DFT results

CsFePdF6 (space group F-43m) by r2SCAN+U → D_calc 4.70 g/cm3, decomposition energy ΔEd (compound minus competing phases) 63 meV atom⁻¹; vs measured: CsFePdF6 (cubic, Fd-3m): density = 4.51 g/cm³ (X-ray)
HfGeO4 (hafnium germanate) (space group Cmcm) by GGA-PBE → formation energy from the elements -2.4 eV per atom
NaCoFeF6 (space group P312) by r2SCAN+U → theoretical Eg 2.3 eV
Cs3W2O3F9 (space group Cm) by a learned potential, on a structure that the potential relaxed and DFT didn't → V_MLIP (MLIP-relaxed geometry, not DFT-relaxed) 20.56 A^3/atom, ΔEf with both energy and relaxation from an ML potential instead of DFT -2.795 eV per atom, energy relative to competing phases from a machine-learning potential, on a geometry optimized with the potential but not with DFT -4 meV atom⁻¹